Simulation summary

formula & case & functional & minimum Si-Cu internuclear distance [Å] & Bader charge q$_B$ of the Si impurity [e] & extra boundary-normal displacement of the grains compared with the clean boundary (positive = expansion) [Å] \\
\hline
Si at the Σ7(321)[$\bar{1}$11] symmetric tilt GB in fcc Cu & replacing Cu, 1.05 solute atoms per nm² & r²SCAN & 2.28 & 0.20 & -0.01 \\